At the r2SCAN meta-GGA level, an oxygen interstitial (O_i) in Ti3SiC2 (P6_3/mmc) (most stable site, O replaces C and kicks it off its lattice site, O bonded to 6 Ti, displaced C off-lattice, O from H2O releasing H2) (remark: not checked against measurements; the lowest interstitial has a host atom off its site, which may take a high barrier to reach) shows a heat of solution without zero-point correction of -0.25 eV and a ZPE-corrected solution energy of -0.48 eV.

According to optB86b-vdW on r2SCAN geometries, Ge on Ir's site in IrSi (Pnma) (remark: not checked against measurements) has a defect formation energy of dissolved Ge, chemical potentials fixed by bulk Ge and bulk Ir of 1.84 eV.

At the r2SCAN meta-GGA level, a silicon dopant on a carbon site (Si_C) in Mo2C (Pbcn) (remark: not checked against measurements) shows a solution energy of Si relative to bulk Si and diamond of 3.18 eV.

According to r2SCAN meta-GGA, gold interstitial in amorphous Ni50Ta50 (initial guess: largest voids, structure relaxed, mean across sites) (remark: not checked against measurements; a learned potential made the glass) has an E_sol vs. bulk Au of 0.48 eV.

According to r2SCAN meta-GGA, Ga on Ir's site in IrO2 (P42/mnm) (remark: not checked against measurements) has a defect formation energy of dissolved Ga, chemical potentials fixed by bulk Ga and bulk Ir of -2.66 eV.

At the r2SCAN meta-GGA level, an iridium dopant on a silicon site (Ir_Si) in Ni2Si (Pnma) (remark: not checked against measurements) shows a defect formation energy of dissolved Ir, chemical potentials fixed by bulk Ir and bulk Si of 2.67 eV.

According to HSE06 on r2SCAN geometries, an extra Ir atom in amorphous GeSe2 (charge 0, mean over cells' lowest sites) (remark: not checked against measurements; a learned potential made the glass; the guest binds to a flaw of the glass in some cells) has a solution energy relative to an isolated Ir atom of -7.19 eV.

At the RPBE level, the bound vacancy–boron pair in Fe (Im-3m) (spin-polarized (FM), CN(B–Fe) = 14, incl. vacancy formation energy, B reference: α-rhombohedral B) (remark: not checked against measurements) shows a heat of solution without zero-point correction of 0.65 eV.

At the RPBE on r2SCAN geometries level, Ga on Os's site in OsAl (Pm-3m) (remark: not checked against measurements) shows a defect formation energy of dissolved Ga, chemical potentials fixed by bulk Ga and bulk Os of 0.47 eV.

At the RPBE on r2SCAN geometries level, Ni on Si's site in NbSi2 (P6222) (rich limits set by the pure elements or spontaneous vacancies, ignoring other compounds) (remark: not checked against measurements) shows a defect formation energy of dissolved Ni, Nb-rich chemical potentials, bulk Ni reference of 0.04 eV and a defect formation energy of dissolved Ni, Si-rich chemical potentials, bulk Ni reference of 0.83 eV.

At the RPBE on rescaled r2SCAN geometries level, interstitial I in RhAl (Pm-3m) (most stable site, I next to 2 Al and 4 Rh, host Al displaced off the lattice sites, I taken from HI with release of H2) (remark: not checked against measurements; the small cell strains the interstitial, raising its energy) shows a heat of solution without zero-point correction of 11.47 eV and an energy of dissolution (r2SCAN ZPVE included) of 11.51 eV.

According to r2SCAN meta-GGA, an antimony dopant on a ruthenium site (Sb_Ru) in RuTi (Pm-3m) (remark: not checked against measurements) has a defect formation energy of dissolved Sb, chemical potentials fixed by bulk Sb and bulk Ru of 2.42 eV.

At the RPBE on rescaled r2SCAN geometries level, F trapped at a vacancy in Os (P63/mmc) (F next to 3 Os, including the vacancy's formation, F taken from HF with release of H2) (remark: not checked against measurements) shows a heat of solution without zero-point correction of 5.98 eV and an energy of dissolution (r2SCAN ZPVE included) of 5.93 eV.

According to optB86b-vdW on r2SCAN geometries, a platinum interstitial (Pt_i) in V2AlC (P6_3/mmc) (remark: not checked against measurements) has an E_sol(Pt) vs. bulk Pt of 1.64 eV.

According to r2SCAN+rVV10 on rescaled r2SCAN geometries, an argon interstitial (Ar_i) in PtAl2 (Fm-3m) (Ar replaces Pt and the displaced Pt goes off-lattice (lowest-energy site), 8 Al/1 Pt neighbours, vs. Ar gas) (remark: not checked against measurements; the lowest interstitial has a host atom off its site, which may take a high barrier to reach; in the undisturbed crystal it would dissolve less, bind to vacancies much more strongly and perhaps move faster) has a heat of solution without zero-point correction of 4.62 eV and an energy of dissolution (r2SCAN ZPVE included) of 4.65 eV.

According to optB86b-vdW on r2SCAN geometries, Zr on Al's site in ScAl (Pm-3m) (remark: not checked against measurements) has a defect formation energy of dissolved Zr, chemical potentials fixed by bulk Zr and bulk Al of 0.67 eV.